Simulation summary

According to DFT (r2SCAN), SnSiO4 (Cmmm) (+2.25% shear strain between [001] and [010]) has a hole mass (harmonic mean over directions) of 1.373 m_e, an energy relative to the unstrained cell of 1.322 meV/atom and a shear stress of 1.911 GPa.

According to CHGNet 0.3.0 (machine-learned potential), tetragonal RuFe2Ni (P4/mmm, No. 123) ([001] axis strained uniaxially by +2%) has a volume of 12.3 Å³/atom.

According to DFT-PBE, tetragonal BaSrTa2O6 (P4/mmm, No. 123) ([100] axis strained uniaxially by +0.8%) has a volume of 13.6 Å³/atom.

At the PET-MAD-S 1.6 (machine-learned potential) level, trigonal Ti3Nb3Al2C4 (P3m1, No. 156) ([11-20] axis strained uniaxially by -2%) shows an energy relative to the unstrained cell of 5.386 meV/atom and a uniaxial stress, positive in tension of -6.729 GPa.

According to DFT (LDA), hcp Hf (P63/mmc) has a density of states within about 0.2 eV of the Fermi level of 0.850 states/eV per atom.

At the LDA+U level, Pb3Hf2TiO9 (Pm) (remark: doubtful) shows a hole mass (harmonic mean over directions) of 0.505 m_e.

According to DFT-PBEsol, orthorhombic ZrTi3Si4 (Pmmm, No. 47) ([100] axis strained uniaxially by -1%) has a density of states within about 0.2 eV of the Fermi level of 0.585 states/eV per atom, an energy relative to the unstrained cell of 0.688 meV/atom and a uniaxial stress, positive in tension of -1.245 GPa.

According to HSEsol, a sheet of InGaS2 (remark: doubtful) has an ionization energy of 6.77 eV.

At the DFT-PBE level, monoclinic Sn4Ge3 (C2/m, No. 12) shows a lattice constant a of 13.54 Å, a lattice constant b of 4.360 Å, a lattice constant c of 6.716 Å, a density of 6.407 g/cm³, a mean distance to the nearest neighbour of 2.920 Å and a β of the conventional cell of 115.2 °.

At the PBE+D3(BJ) level, SiO2 (Pna21) (-1.5% biaxial strain in the (001) plane) (remark: doubtful) shows a hole mass (harmonic mean over directions) of 3.972 m_e.

At the PET-OMat-S (machine-learned potential) level, trigonal AgAl2NbCo8 (P3m1, No. 156) (remark: without LO-TO splitting) shows a highest zone-center phonon frequency of 369 cm-1.

According to PET-OMat-S (machine-learned potential), orthorhombic Ti2ZrMoSi4 (Pmm2, No. 25) (remark: without LO-TO splitting) has a highest zone-center phonon frequency of 388 cm-1.

At the DFT-PBE level, tetragonal NaYBi6 (P4/mmm, No. 123) (pressure: 4.5 GPa) shows a calculated band gap of 0.00 eV.

At the SevenNet-l3i5+D3(BJ) (machine-learned potential) level, MgSn5O6 (Cm) (at 6 GPa) shows a volume of 15.0 Å³/atom.

According to DFT (r2SCAN), orthorhombic Si3GeSn2 (Imm2, No. 44) ([001] axis strained uniaxially by -1.6%) has a longest distance from Ge to its first shell of neighbours of 2.599 Å.

At the HSE03 level, a two-dimensional crystal of CuAlI4 (under an in-plane biaxial strain of +1%) shows a calculated smallest direct gap of 1.787 eV.